First-principles data

With TASK on r2SCAN geometries, we obtain for β-Ga2O3 (C2/m) with Sc on 8.33% of the Ga sites (3.2×10²¹ cm⁻³) (periodic array of neutral dopants, site beside 6 O, at the undoped r2SCAN lattice, no spin-orbit coupling) (remark: not checked against measurements) an avg. energy of the Sc d level in the CB (vs. VBM) of 6.64 eV, a Sc d-band minimum in the conduction band (relative to E_V) of 6.34 eV, an energy above the valence band edge of the top of the Sc d level in the conduction band of 7.03 eV, a Sc d-level occupancy (level in the CB) of 0.0 % and a degree of localisation on Sc of the Sc d level in the conduction band of 80 %.
With LAK on r2SCAN geometries, we obtain for β-Ga2O3 (C2/m) with Sc on 4.17% of the Ga sites (1.6×10²¹ cm⁻³) (periodic array of neutral dopants, site beside 6 O, at the undoped r2SCAN lattice, site symmetry m, no spin-orbit coupling) (remark: not checked against measurements) an avg. energy of the Sc d level in the CB (vs. VBM) of 6.11 eV, a Sc d-band minimum in the conduction band (relative to E_V) of 5.79 eV, an energy above the valence band edge of the top of the Sc d level in the conduction band of 6.36 eV, a Sc d-level occupancy (level in the CB) of 0.0 % and a degree of localisation on Sc of the Sc d level in the conduction band of 70 %.
With DFT-r2SCAN, we obtain for InGaZnO₄ (R3m) containing 3.1×10²¹ cm⁻³ of Sc_In defects (25% of In sites) (gallium and zinc occupying different crystal layers, neutral dopant superlattice, r2SCAN cell parameters of the undoped host, SOC excluded) (remark: not checked against measurements) an avg. energy of the Sc d level in the CB (vs. VBM) of 5.01 eV, a Sc d-band minimum in the conduction band (relative to E_V) of 4.53 eV, an energy above the valence band edge of the top of the Sc d level in the conduction band of 5.45 eV, a Sc d-level occupancy (level in the CB) of 0.0 % and a degree of localisation on Sc of the Sc d level in the conduction band of 68 %.
Calculations on InGaZnO4 (R3m) with Sc on 6.25% of the In sites (7.7×10²⁰ cm⁻³) (crystal with Ga and Zn in separate layers, periodic array of neutral dopants, at the undoped r2SCAN lattice, no spin-orbit coupling) with DFT-r2SCAN (remark: not checked against measurements) yield an avg. energy of the Sc d level in the CB (vs. VBM) of 4.99 eV, a Sc d-band minimum in the conduction band (relative to E_V) of 4.80 eV, an energy above the valence band edge of the top of the Sc d level in the conduction band of 5.19 eV, a Sc d-level occupancy (level in the CB) of 0.0 % and a degree of localisation on Sc of the Sc d level in the conduction band of 59 %.